Computed values

According to r2SCAN, In5PSb4 (Cmmm) has an electronic DOS in a window of about ±0.2 eV centered on the Fermi energy of 0.447 states/eV per atom.
At the PBEsol level, Au2AgCu2Ga2 (C2/m) shows an electronic DOS in a window of about ±0.2 eV centered on the Fermi energy of 0.263 states/eV per atom.
According to PBEsol, GdPdSn (P-62m) has an electronic DOS in a window of about ±0.2 eV centered on the Fermi energy of 0.349 states/eV per atom, a spin polarization ratio near the Fermi energy of -3.34 %, a G_Hill of 46.62 GPa, a Young's modulus (Voigt–Reuss–Hill average) of 121.4 GPa, a C11 of 162.7 GPa and a C12 of 63.73 GPa.
According to rSCAN, SrLaPt2P2 (P-3m1) (+2% biaxial strain in the (0001) plane) has an electronic DOS in a window of about ±0.2 eV centered on the Fermi energy of 0.210 states/eV per atom.
At the r2SCAN+rVV10 level, TaPtS4 (P2/m) shows an electronic DOS in a window of about ±0.2 eV centered on the Fermi energy of 0.531 states/eV per atom.
At the LDA (VWN) level, CrAl2 (P6/mmm) shows an electronic DOS in a window of about ±0.2 eV centered on the Fermi energy of 0.731 states/eV per atom.
According to WC, ScFeC2 (P4/nmm) has an electronic DOS in a window of about ±0.2 eV centered on the Fermi energy of 0.444 states/eV per atom, a spin polarization ratio near the Fermi energy of -46.48 % and a largest local magnetic moment (spin contribution) of 0.924 μB.
According to HSE06, CrPt2 (Cm) (with the lattice vectors of CrIr2) has an electronic DOS in a window of about ±0.2 eV centered on the Fermi energy of 0.496 states/eV per atom, a spin polarization ratio near the Fermi energy of 20.77 % and a largest local magnetic moment (spin contribution) of 3.434 μB.
At the BEEF-vdW level, Mn4Pt2LiCu (C222) shows an electronic DOS in a window of about ±0.2 eV centered on the Fermi energy of 0.518 states/eV per atom, a spin polarization ratio near the Fermi energy of 3.08 % and a largest local magnetic moment (spin contribution) of 3.585 μB.
At the r2SCAN level, B2 CoGa (Pm-3m) (+1.5% equibiaxial strain in (111), other strain components zero) shows an electronic DOS in a window of about ±0.2 eV centered on the Fermi energy of 0.654 states/eV per atom, a Fermi velocity averaged over the Fermi surface of 2.543 10⁵ m/s, a strain energy per atom of 7.503 meV/atom and a mean in-plane normal stress in the tension-positive convention of 6.655 GPa.
At the r2SCAN+rVV10 level, Cd2SnMg2Se5 (I4mm) shows an electronic DOS in a window of about ±0.2 eV centered on the Fermi energy of 0.090 states/eV per atom.
According to r2SCAN, MnCo2InN (P4/mmm) (under uniaxial strain of -1.6% in the [001] direction) has an electronic DOS in a window of about ±0.2 eV centered on the Fermi energy of 0.454 states/eV per atom, a spin polarization ratio near the Fermi energy of -56.22 % and a largest local magnetic moment (spin contribution) of 3.297 μB.
At the GAM level, MoCo7 (Pmmm) shows an electronic DOS in a window of about ±0.2 eV centered on the Fermi energy of 1.228 states/eV per atom, a spin polarization ratio near the Fermi energy of -54.48 % and a largest local magnetic moment (spin contribution) of 1.911 μB.
According to BEEF-vdW, LiAu5 (P2/m) (with the lattice vectors of CuAu5) has an electronic DOS in a window of about ±0.2 eV centered on the Fermi energy of 0.265 states/eV per atom.
According to AM05, NbMoRuCo (F-43m) has an electronic DOS in a window of about ±0.2 eV centered on the Fermi energy of 1.593 states/eV per atom, a Fermi velocity averaged over the Fermi surface of 1.922 10⁵ m/s, a spin polarization ratio near the Fermi energy of -29.72 % and a largest local magnetic moment (spin contribution) of 0.547 μB.
According to OFR2, ε-Ag3Sn (Pmmn) has an electronic DOS in a window of about ±0.2 eV centered on the Fermi energy of 0.286 states/eV per atom.
According to vdW-DF-C09, Sc2Ni4AlSi3 (P-4m2) (sheared by +3.38% between the [110] and [001] axes) has an electronic DOS in a window of about ±0.2 eV centered on the Fermi energy of 0.573 states/eV per atom.
According to vdW-DF3-opt2, GaNbCN (P-6m2) (with the lattice vectors of ScNbCN) has an electronic DOS in a window of about ±0.2 eV centered on the Fermi energy of 0.568 states/eV per atom.
At the MS0 level, MgZrAu (P-62m) (with the lattice vectors of MgZrPd) shows an electronic DOS in a window of about ±0.2 eV centered on the Fermi energy of 0.632 states/eV per atom.
According to LDA, Ti2ZnN MAX phase has an electronic DOS in a window of about ±0.2 eV centered on the Fermi energy of 0.565 states/eV per atom.
At the PBEsol level, Zr6NiIn2 (P-62m) shows an electronic DOS in a window of about ±0.2 eV centered on the Fermi energy of 1.279 states/eV per atom.
According to r2SCAN, YCo (P6_3/mmc) has an electronic DOS in a window of about ±0.2 eV centered on the Fermi energy of 0.494 states/eV per atom, a Fermi velocity averaged over the Fermi surface of 5.137 10⁵ m/s, a spin polarization ratio near the Fermi energy of 9.65 % and a largest local magnetic moment (spin contribution) of 1.234 μB.
According to BLYP, Ba2FeTaO6 (P4/mmm) (remark: not the ground state) has an electronic DOS in a window of about ±0.2 eV centered on the Fermi energy of 0.224 states/eV per atom, a spin polarization ratio near the Fermi energy of -63.70 % and a largest local magnetic moment (spin contribution) of 3.593 μB.
At the r2SCAN level, NaEuAg2Cu2Ge4 (C222) shows an electronic DOS in a window of about ±0.2 eV centered on the Fermi energy of 0.545 states/eV per atom, a G_Hill of 30.70 GPa, a Young's modulus (Voigt–Reuss–Hill average) of 80.93 GPa, a largest local magnetic moment (spin contribution) of 6.780 μB, a Poisson's ratio (Voigt–Reuss–Hill average) of 0.318 and a polycrystalline longitudinal sound velocity of 4.040 km s⁻¹.